We ran rev-vdW-DF2 on Ge1 Pb1 S1 Se2 Sn1 (Amm2, No. 38) (remark: doubtful: the cell and its end members may not have kept one structure) and found that its mixing energy relative to Pb2SnSSe2 and Ge2SnSSe2 in the I4mm structure is 18.87 meV atom⁻¹.